DFT results

When Ge substituting for W in ZnWO4 (P2/c) (1 in 4) is calculated with DD-RSH-CAM, the calculated highest occupied to lowest unoccupied eigenvalue gap is 4.239 eV, the net spin magnetization integrated over the cell is 2 μ_B and the max. atomic spin moment ms is 0.790 μ_B.

When Sc3AsTe2 (C2/c) is calculated with PBEsol (remark: without LO-TO splitting), the highest phonon wavenumber at q = 0 (without LO–TO splitting) is 251 cm-1.

We ran HSE06+D3(BJ) on Se substituting for Cl (2-fold site) in NbCl3I (C2/m) (1 in 18) and found that its calculated highest occupied to lowest unoccupied eigenvalue gap is 0.676 eV, its net spin magnetization integrated over the cell is 1 μ_B and its max. atomic spin moment ms is 0.593 μ_B.

When the (11-20) surface of PdNi7 (R-3m) (3.8 Å film) is calculated with r2SCAN, the E_surf is 2.2 J/m².

We ran HSE06 on a neutral Ni_In center in Ti2Pd2Ni2InAl (P-4m2) (32-atom simulation cell) (remark: doubtful: the average over energy may be far from the value at the Fermi level itself, and can even change the other way) and found that its average DOS within approximately ±0.4 eV of the Fermi level is 0.501 states/eV per atom.

When the (010) surface of Ag2CdSiSeTe3 (Cm) (film 13.1 angstroms in thickness) is calculated with HISS+SOC, the calculated electronic band gap is 1.7 eV.

We ran r2SCAN on the (010) surface of zirconium nickel boride (ZrNi5B2) (Immm) (film 15.2 angstroms in thickness) and found that its E_surf is 2.6 J/m².

When a neutral N interstitial in Y4AsTe3 (Cmmm) (32-atom cell) is calculated with r2SCAN, the average DOS within approximately ±0.4 eV of the Fermi level is 0.374 states/eV per atom.

When a Na_Sr center (site 2 of 2) in pseudowollastonite-type strontium metasilicate (1-in-6 replacement) is calculated with r2SCAN, the lattice constant a is 12.36 Å, the b-axis lattice constant is 7.175 Å, the lattice parameter c is 10.85 Å, the mean dopant–neighbour distance over the 8 closest atoms is 2.710 Å and the change in average atomic volume is 0.118 %.

We ran HSE06 on the (11-20) surface of indium gallium aluminum antimonide (InGaAl3Sb5) (R3m) (film 4.4 angstroms in thickness) and found that its calculated electronic band gap is 1.9 eV.

When the Fe-Pt-Cu compound FePtCu2 (P4mm) is calculated with PBEsol, the lattice constant a is 2.675 Å and the lattice parameter c is 6.931 Å.

We ran r2SCAN+SOC on the (0001) surface of Pt2Au (P-3m1) (20.9 Å film) and found that its calculated electronic band gap is 0.0 eV.

We ran r2SCAN on a neutral Co_Ni center in Ir-Co-Ni-Al compound IrCoNi2Al4 (R-3m) (32-atom simulation cell) and found that its average DOS within approximately ±0.4 eV of the Fermi level is 0.303 states/eV per atom, its spin polarization P close to the Fermi level is -4.19 %, its net spin magnetization integrated over the cell is 8.205 μ_B and its max. atomic spin moment ms is 1.282 μ_B.

We ran r2SCAN on a Zn_Ir center (site 2 of 3) in Ir-Co-Pt compound Ir3Co4Pt (P4mm) (16.7% Zn-doped) (remark: doubtful: it relaxed to a cell whose proportions differ from the given one's by over 8%) and found that its average DOS within approximately ±0.4 eV of the Fermi level is 1.033 states/eV per atom, its spin polarization P close to the Fermi level is -34.40 %, its net spin magnetization integrated over the cell is 19.59 μ_B and its max. atomic spin moment ms is 2.095 μ_B.

When Zr substituting for Ti (next to 9 Pd and 5 Ti) in Ti3Pd5 (P4/mmm) (1 in 12) is calculated with r2SCAN+SOC, the average DOS within approximately ±0.4 eV of the Fermi level is 0.679 states/eV per atom.

We ran r2SCAN on the (10-10) surface of Sr-Ga compound SrGa5 (P6/mmm) (film 11.8 angstroms in thickness) and found that its E_surf is 0.7 J/m².

When the Mo-Co-Rh compound Mo6CoRh (Pm-3) is calculated with HSE06, the net magnetic moment μ is 0.4 μB/atom.

We ran LDA on a (010) thin film of Au-Sn compound AuSn4 (about 12 Å thick, with indium in place of the outermost tin) (remark: doubtful) and found that its average DOS within approximately ±0.2 eV of the Fermi level is 0.472 states/eV per atom.

When a S_I center in a sheet of Au2BrI (1-in-9 replacement) is calculated with rMS-RPBEl (remark: doubtful), the ionization energy is 4.7 eV.

We ran HSE06 on the (100) surface of lithium barium gallium phosphide (LiBaGaP2) (C2/m) (film 10.8 angstroms in thickness) and found that its E_surf is 0.9 J/m².

When the Co-Ni-Cu compound CoNi3Cu3 (Imm2) is calculated with OFR2, the average DOS within approximately ±0.4 eV of the Fermi level is 1.094 states/eV per atom, the spin polarization P close to the Fermi level is -45.44 % and the max. atomic spin moment ms is 1.732 μ_B.

We ran DD-RSH-CAM on RbICl6 (R-3m) and found that its calculated electronic band gap is 3.9 eV.

When a Ni_Ti center in Ruddlesden–Popper Sr3Ti2O7 (1-in-4 replacement) is calculated with HSE06, the calculated highest occupied to lowest unoccupied eigenvalue gap is 1.631 eV.

We ran HSE06+D3(BJ) on a sheet of HfTiSnS6 (Cm) (1 layer) and found that its ionization energy is 7.1 eV.